Simulation summary

ωB97X-D3(BJ) predicts that the homogeneous gas reaction in which RhCl(CO)$_{2}$ oxidatively adds PH$_{3}$ to afford RhH(PH$_{2}$)Cl(CO)$_{2}$ (remark: a species has a lower, rearranged form; the bond is only partly broken in the product) has a Hirshfeld charge of the rhodium atom in the product of 0.18 e.